Calculated properties

Q: What does RPBE on rescaled rev-vdW-DF2 geometries give for In substituting for one Nb atom at a depth of 0.7 Å in Si-terminated NbSi2(10-12) (In displaced from the lattice site after relaxation) (remark: the same calculation in rev-vdW-DF2 missed its lab check on pure metals)?
A: The reaction energy of In-for-Nb substitution by InH3 gas, with 3/2 H2(g) and solid Nb as by-products is -0.27 eV and the energy change on moving the impurity to this site from an equivalent site 4.1 Å below the surface is -2.80 eV.

When ZnSe (F-43m) is measured, the defect level above the valence band is 90 meV, or 0.09 eV (for P, shallow acceptor, approximate).
Q: What does r²SCAN with HSE06 band edges give for Zn-site P in zinc-blende ZnSe (space group F-43m) (remark: the host's gap may be too narrow)?
A: The (2+/+) double donor level above the valence band is 0.36 eV, the (2+/+) double donor level below the conduction band is 2.06 eV, the (+/0) donor level above the valence band is 1.48 eV, the (+/0) donor level below the conduction band is 0.95 eV, the (0/-) acceptor level above the valence band is 2.03 eV and the (0/-) acceptor level below the conduction band is 0.40 eV.